Computed values

At the GGA-PBEsol level, tellurium substituting for iodine (Te_I) (site 1 of 3) in Br3 Cs2 I3 Mg2 (Pm) (16.7% Te) (remark: doubtful) shows a net spin moment of the cell of 0.333 μB and a largest spin moment on one atom of 0.141 μB.

According to r2SCAN+D3(BJ), a neutral nitrogen vacancy (V_N) in Ag1 N1 O2 (Imm2) (32-atom cell) has a net spin moment of the cell of 1 μB and a largest spin moment on one atom of 0.428 μB.

According to LDA, a neutral chlorine vacancy (V_Cl) in Cl1 N1 Zn2 (P3m1) (under +2% of biaxial strain in the (0001) plane (on the ordered crystal's own axes), 36-atom cell) (remark: doubtful) has a net spin moment of the cell of 0.000 μB and a largest spin moment on one atom of 0.000 μB.

According to PBE+D3, a neutral Sn vacancy in Sn2GeSiO8 (Cmmm) (24-atom cell) (remark: doubtful) has a net spin moment of the cell of 3.967 μB.

At the vdW-DF-cx level, a neutral Li vacancy (3-fold site) in Li8PbO6 (R-3) (30-atom cell) shows a net spin moment of the cell of 1 μB and a largest spin moment on one atom of 0.136 μB.

According to GGA-PBEsol, arsenic substituting for sulfur (As_S) (next to 2 Cu) in Cu1 Na1 S4 Y2 (Cmcm) (6.25% As) (remark: doubtful) has a net spin moment of the cell of 0.273 μB and a largest spin moment on one atom of 0.043 μB.

According to r²SCAN, titanium substituting for bismuth (Ti_Bi) in Bi1 Li2 Nb1 O6 (R3) (1 in 4) (remark: doubtful) has a net spin moment of the cell of 1 μB.

According to LDA, a neutral F interstitial in GeSi3 (C2) (24-atom cell) (remark: doubtful) has a net spin moment of the cell of 0.001 μB and a largest spin moment on one atom of 0.000 μB.

According to GGA-PBE, fluorine substituting for oxygen (F_O) (next to 3 Gd and 1 La) in Gd1 La1 O2 S1 (P3m1) (16.7% F) has a net spin moment of the cell of 20 μB and a largest spin moment on one atom of 6.623 μB.

According to revPBE, nitrogen substituting for oxygen (N_O) (site 2 of 6) in O4 Si1 Sn1 (P2) (8.33% N) has a net spin moment of the cell of 1 μB and a largest spin moment on one atom of 0.530 μB.

At the GGA-PBE level, a neutral Zr vacancy in Ba2ZrTiO6 (Fm-3m) (40-atom cell) (remark: doubtful: the moment doesn't fit the electron count, so bands are partly filled on this k-mesh) shows a net spin moment of the cell of 3.333 μB and a largest spin moment on one atom of 0.422 μB.

At the GGA-PBEsol level, titanium substituting for tantalum (Ti_Ta) (site 3 of 3) in O10 Sb1 Ta3 (Pm) (1 in 6) shows a net spin moment of the cell of 1 μB and a largest spin moment on one atom of 0.212 μB.